Calculated properties

| Crystal | Symmetry | System | Method | Remark | Result |
|---|---|---|---|---|---|
| tetragonal RuNiSi4 | P4/mmm | palladium substituting for ruthenium, 1 in 4 | DFT (PBEsol) | - | unit-cell edge length a 3.866 Å; lattice constant c 5.618 Å; doped-site bond distance d_avg, averaged over the 8 nearest neighbours 2.475 Å; lattice volume change on a per-atom basis 0.809 % |
| V2AlC MAX phase | P63/mmc | Cl substituting for C, 25% Cl | DFT (PBE) | - | density of electronic states g(E) within roughly 0.4 eV on either side of the Fermi level 0.679 states/eV per atom |
| FeNi2 | I4/mmm | - | EAM (force field) | - | volume 10.5 Å^3/atom |
| trigonal vanadium diselenide (VSe2) | P-3m1 | atomically thin sheet, 3 layers | PBE+D3(BJ) | not the ground state | mean nearest-neighbor separation 2.469 Å; height difference Δz between the highest and lowest atoms 15.17 Å; average interlayer spacing 5.998 Å |